When Ni₅Al₃ in Cmmm, #65 (0.2 at.% excess Ni, with the a axis shorter than b) is calculated with r2SCAN + dilute-defect thermodynamics (remark: this method missed its lab check on diffusion in compounds; a lower path may exist), the effective activation energy at 300 °C of diffusion by the Al antisite-vacancy pair, formation plus migration (along b) is 4.39 eV, the effective activation energy at 300 °C of diffusion by the divacancy, formation plus migration (along b) is 3.78 eV and the effective activation energy at 300 °C of diffusion by the Al interstitial, formation plus migration (along b) is 5.86 eV. We ran DFT (PBEsol) on HfO₂:Sc (Pca2₁, 12.5% cation-site substitution, 3.12% of O sites vacant for charge balance) ((111) film at +2% biaxial strain, one quasi-random Hf28Sc4O62 cell, single domain, axis 1 the long one and 3 along the polarization as counted from fluorite) (remark: not checked against measurements) and found that its elastic constant C44 is 67 GPa, its elastic constant C55 is 64 GPa and its elastic constant C66 is 98 GPa. We ran r2SCAN+rVV10 on tetragonal P42/nmc Hf₀.₅Zr₀.₅O₂ with Ti substituting 12.5% of the cations (clamped to the polar phase's (001) plane at +2% biaxial strain, in its own lowest orientation, one quasi-random Hf14Zr14Ti4O64 cell) (remark: not checked against measurements; the tetragonal cell is distorted, and is tetragonal only on average) and found that its mean optical permittivity is 4.98. We ran PBE0-D3(BJ)//ωB97X-D3(BJ) on the gas-phase electron-impact dissociative ionization e + MoSCl₃ → MoCl₃⁺ + S + 2e (remark: not checked against measurements) and found that its thermochemical threshold energy at 0 K is 12.93 eV. When the etch step (*Si)2(*SiH)Si(OH) + HCl(g) → (*Si)2SiCl(OH) + *SiH2 (HCl breaking the Si-Si dimer bond) on OH/H-terminated Si(100)-(2×1), one OH and one H per dimer, with the OH groups all on one side of the row (1.18 nm² cell) is calculated with transition-state theory on ωB97M-V//r2SCAN+rVV10 with a CCSD(T) cluster correction (remark: r2SCAN+rVV10 missed its lab check on barriers), the log10 of the rate of crossing the barrier in s⁻¹ (from the gas at 1 Torr, per free site, 25 °C) is -11.1, the log10 of the rate of crossing the barrier in s⁻¹ (from the gas at 1 Torr, per free site, 250 °C) is -5.3, the log10 of the rate of crossing the barrier in s⁻¹ (from the gas at 1 Torr, per free site, 600 °C) is -2.1, the log10 of the rate constant of crossing the barrier in s⁻¹ (from the adsorbed state, 25 °C) is -7.4, the log10 of the rate constant of crossing the barrier in s⁻¹ (from the adsorbed state, 250 °C) is 1.2 and the log10 of the rate constant of crossing the barrier in s⁻¹ (from the adsorbed state, 600 °C) is 5.9. When gaseous AlCl2(NiPr2) (name: dichloro(diisopropylamido)aluminium) is calculated with ωB97M-V//ωB97X-D3(BJ), the Al 3p share of the extra electron's orbital in the relaxed anion is 34 %, the Al 3s share of the extra electron's orbital in the relaxed anion is 32 %, the Cl 3p share of the extra electron's orbital in the relaxed anion is 14 %, the N 2p share of the extra electron's orbital in the relaxed anion is 7 %, the share of the extra electron's orbital in the relaxed anion that lies outside the free atoms' occupied shells is 8 % and the root-mean-square radius of the extra electron's orbital in the relaxed anion is 2.1 Å. We ran HSE06 hybrid DFT on a W_{Al} center in α-Al₂O₃ in R3̄c, #167 and found that its zero phonon line (hole capture at charge 0) is 4.27 eV, its relaxation energy (hole capture at charge 0) is 1.07 eV, its mean phonon energy (hole capture at charge 0) is 95 meV, its lower bound on the Huang Rhys factor (hole capture at charge 0) is 11.2, its classical barrier to nonradiative capture (hole capture at charge 0) is 2.39 eV and its emission peak if radiative (hole capture at charge 0) is 3.20 eV. We ran PBEsol at r2SCAN's lattice on the (Al_{Zr}–Hᵢ) defect complex in ordered Hf₀.₅Zr₀.₅O₂ in Pc, #7 (polar orthorhombic phase, Hf and Zr in alternate (001) planes, charge 0, C1 symmetry) (remark: further local modes may be missing) and found that its bond length H-O (at the defect) is 0.998 Å and its distance H···O (to the nearest acceptor that the defect's H faces) is 1.792 Å. We ran harmonic transition-state theory on RPBE//rev-vdW-DF2 on *SiFN(CH₃)₂ → *N(CH₃)₂ + *SiF on the Si-terminated (111) facet of CoSi₂ and found that its log10 of the forward rate constant in s⁻¹ (200 °C) is 10.3, its log10 of the forward rate constant in s⁻¹ (300 °C) is 10.7, its log10 of the forward rate constant in s⁻¹ (400 °C) is 11.1 and its log10 of the backward rate constant in s⁻¹ (300 °C, per site at unit coverages) is 10.7. We ran ωB97M-V with measured sublimation enthalpies on the reaction 1/2 [RhCl3]2(g) + 3/2 H2(g) → Rh(s) + 3 HCl(g) (remark: this method missed its lab check) and found that its reaction enthalpy at 298 K is -2.60 eV. We ran DFT (PBEsol) on Co(112̄4) surface in P6₃/mmc, #194 (unreconstructed, vicinal to (0001)) (remark: not checked against measurements) and found that its work function is 4.41 eV. Experiment gives Co (hcp, P63/mmc) a work function of 5 eV. We ran ωB97M-V/SMD//B3LYP-D4 with no outer waters on aqueous [NbO(NO3)(OH)2(H2O)2] (distorted octahedral, singlet, ligand bound by 1 O; ligand, in any protonation state: nitrate) and found that its intrinsic atomic orbital charge on Nb is 1.83 e, its intrinsic atomic orbital charge on the NO3 ligand is -0.76 e, its mean intrinsic atomic orbital charge per hydroxide ligand is -0.38 e, its mean intrinsic atomic orbital charge per water ligand is 0.16 e, its intrinsic atomic orbital charge on the oxo ligand is -0.64 e and its intrinsic atomic orbital charge on the most positive H is 0.445 e. When Al(CH₃CH(CH₂)CH₃)3* on Al/Sc-terminated Al₃Sc(111) is calculated with optB88-vdW//rev-vdW-DF2 (remark: the same calculation in rev-vdW-DF2 missed its lab check), the adsorption energy (negative if bound) is -1.68 eV and the formation energy (against Al(s), CH4(g) and H2(g)) is 5.89 eV. We ran PBEsol (partly with r2SCAN force constants) + T-matrix and Boltzmann transport on a Sb_{Si} center in 4H-SiC in P6₃mc, #186 (4H polytype, hexagonal (h) Si site, charge +1, no free-carrier scattering, 1e20 defects/cm³, averaged over directions) (remark: the same calculation in r2SCAN missed its lab check on dopants that give free carriers; the defect's scattering is probably a little low; from a small supercell, whose images affect the defect strongly) and found that its lattice thermal conductivity at 200 K is 237 W/(m K), its lattice thermal conductivity at 400 K is 120 W/(m K) and its lattice thermal conductivity at 600 K is 83.2 W/(m K). We ran PBE0-D3(BJ)//ωB97X-D3(BJ) on the gas-phase ion-pair formation e⁻ + Mg(OH)(OiPr) → Mg(OH)⁻ + OiPr⁺ (rearranged) + e⁻ (remark: not checked against measurements) and found that its thermochemical threshold energy at 0 K is 8.38 eV. When the reaction MoO2Cl2 → MoO2Cl* + Cl* (dissociative adsorption) on clean (100) surface of MgO (1.41 nm² cell) is calculated with rev-vdW-DF2//r2SCAN+rVV10 (remark: not checked against measurements), the adsorption energy before reaction (negative if bound) is -1.48 eV. When PhSH adsorbed on Si0.5Ge0.5(100)-(2×1), with one H on each dimer atom (coverage 0.82 per nm², intact) is calculated with r2SCAN+rVV10 (remark: not checked against measurements; one random arrangement of the alloy), the adsorption energy (negative if bound) is -0.42 eV. When a full inhibitor layer of (diethylamino)trimethylsilane (bound by SiMe3(NEt2) → SiC7H18N* + ½ H2) on bare TiN(100) (1.78 nm² cell, 1.7 molecules per nm²) is calculated with r2SCAN+rVV10 (remark: this layer may not form), the diameter of the widest opening once the most weakly held molecule is removed is 6.2 Å, the fraction of the surface covered by the molecules' van der Waals spheres is 0.81, the diameter of the widest opening is 3.2 Å and the mean height of the molecules' top atoms above the surface is 5.7 Å. We ran r2SCAN+rVV10 on the reaction BH3(g) → BH2* + H* (dissociative adsorption) at the two atoms of one dimer (bare Si and bare Si) on bare Si(001)-2×1 surface with one P atom occupying the closest equivalent top-layer position that has no bond to the site (2.36 nm² cell) and found that its length of the new B-Si bond in the product is 1.94 Å and its length of the new H-Si bond in the product is 1.50 Å. We ran r2SCAN meta-GGA on an additional Cl atom in a-Ti₃₅Si₂₂N₄₃ (in one cell, at the highest saddle of the easiest endless path, with nearby atoms Si 2.52, Ti 2.54, N 2.60, Si 2.61, Ti 2.61, Ti 2.62, N 2.64, N 2.81, N 2.87, Ti 3.02 Å away) (remark: a learned potential made the glass) and found that its Bader charge of Cl is -0.76 e, its rough partial volume of Cl is 8.2 Å³, its change in the cell's magnetic moment on adding Cl is 0.03 μB and its largest displacement of a host atom (one of N) is 0.86 Å. We ran ωB97M(2)//PBE0-D3(BJ) on the gas-phase reaction La(tBu)Cl2 → LaCl2 + tBu (remark: not checked against measurements) and found that its bond dissociation enthalpy at 298 K is 248.7 kJ/mol. When the gas-phase dissociative electron attachment e⁻ + InH2(NMe2) → InH(NMe2) + H⁻ is calculated with CCSD(T)//ωB97X-D3(BJ) (remark: not checked against measurements), the thermochemical threshold energy at 0 K is 2.35 eV. We ran ωB97M-V//ωB97X-D3(BJ) on gaseous InF2(py) (name: difluoro(pyridine)indium) (remark: not checked against measurements) and found that its adiabatic ionization energy is 6.85 eV. When a Ga_{N} center in wurtzite GaN (charge +1, spin 3/2, about C3v symmetry) is calculated with r2SCAN on HSE06 geometries, the net spin on all the Ga atoms is 1.92 electrons and the net spin on all the N atoms is 1.08 electrons. When bis(tert-butylimido)bis(dimethylamido)molybdenum adsorbed on bare Mo(110) (1.54 nm² cell) is calculated with r2SCAN+rVV10, the change in the cell's dipole moment on adsorption (positive if its positive end points outward) is 1.26 e Å, the change in work function on adsorption is -1.52 eV, the zero-point correction to the adsorption energy is -0.04 eV and the harmonic entropy of adsorption (250 °C, 1 bar) is -308 J/(mol K). We ran HSE06 on r2SCAN geometries on a Zn atom (bonded to 4 O; 3.09 Å from the defect) at interstitial H (charge -1; as a hydroxyl; nearest metals In at 2.5 Å, Zn at 2.7 Å, In at 2.7 Å, In at 2.8 Å and Zn at 3.1 Å) in amorphous 3:1:1 indium-gallium-zinc oxide (remark: such values missed their lab check; a learned potential made the glass; it may ionize in a larger cell; metals trap two of the electrons, and in HSE06 such forms are almost never as stable as charge +1) and found that its quadrupole coupling C_Q of ⁶⁷Zn is 23.9 MHz. When the Si + Ca system (two neutral atoms in free space) (lowest electronic state found, positive if the Ca end is positive) is calculated with scalar-relativistic r2SCAN, the dipole moment (1 Å apart) is 4.16 D, the dipole moment (1.1 Å apart) is 4.61 D, the dipole moment (1.2 Å apart) is 5.12 D, the dipole moment (1.3 Å apart) is 5.62 D, the dipole moment (1.4 Å apart) is 6.06 D and the dipole moment (1.5 Å apart) is 6.42 D. When the gas-phase dissociation Ta(OH)4⁻ → Ta(OH)3⁻ + OH is calculated with ωB97M-V//ωB97X-D3(BJ) (remark: not checked against measurements), the dissociation energy at 0 K is 5.23 eV. When the etch step (*O)2SiF2 + Cl(g) → (*O)SiClF2 + *O• (Cl• breaking the Si-O back bond, from the Si side; once the site has reacted with 1 HF) on amorphous SiO₂ with 4.1×10¹⁴ F atoms/cm² (at a site where one Si atom starts bonded to F at 1.56, F at 1.57, O at 1.60, O at 1.60 Å, 1.45 nm² cell) is calculated with transition-state theory on ωB97M-V//r2SCAN+rVV10 with a CCSD(T) cluster correction (remark: this method missed its lab check on barriers; one patch of a glass that a learned potential made; one site of one small amorphous model; semilocal DFT tends to lower or remove radicals' barriers; the surface is metastable, as it has a lower form; without the halogen atom's spin-orbit coupling), the log10 of the rate of crossing the barrier in s⁻¹ (from the gas at 1 Torr, per free site, 25 °C) is -21.8, the log10 of the rate of crossing the barrier in s⁻¹ (from the gas at 1 Torr, per free site, 250 °C) is -10.8 and the log10 of the rate of crossing the barrier in s⁻¹ (from the gas at 1 Torr, per free site, 600 °C) is -5.0. We ran rev-vdW-DF2 on Au_Mo defect in a free-standing 2H-MoS₂ monolayer (remark: such values missed their lab check) and found that its transition level above valence band (0/-1) is 1.29 eV, its transition level below conduction band (0/-1) is 0.44 eV, its transition level relative to the vacuum level (0/-1) is -4.87 eV, its transition level above valence band (-1/-2) is 2.21 eV, its transition level below conduction band (-1/-2) is -0.48 eV and its transition level relative to the vacuum level (-1/-2) is -3.95 eV. When layer-ordered wurtzite AlN with all dopants in every second basal plane (Mg on 25% and Hf on 25% of all cation sites) (stress-free, Al24Mg12Hf12N48 cell) is calculated with r2SCAN+rVV10 (remark: not checked against measurements), the lattice constant a is 3.293 Å and the lattice constant c is 5.139 Å. We ran LAK ΔSCF on r2SCAN geometries on an O atom (neighbours Zn at 1.89 Å (which has 5 O), Zn at 2.06 Å (5 O), In at 2.14 Å (5 O), In at 2.47 Å (5 O); 2.85 Å from the defect) at interstitial H (charge -1; as H on metal; nearest metals In at 1.8 Å, In at 1.9 Å, Ga at 2.8 Å, In at 3.4 Å and Ga at 3.5 Å) in amorphous 2:1:1 indium-gallium-zinc oxide (remark: not checked against measurements; a learned potential made the glass; usually not the lowest form at this charge; without the cell's charged background, about 0.2 eV higher per unit of positive charge) and found that its core-level O 1s binding-energy shift (relative to its element's mean in the defect-free film) is -0.93 eV.